ωB97X-D3(BJ) predicts that gaseous TiCpH3⁻ (doublet, anion of: (cyclopentadienyl)trihydridotitanium) has a lowest Hirshfeld spin population on one lone H on the central Ti of 0.00 and a highest Hirshfeld spin population on one lone H on the central Ti of 0.01.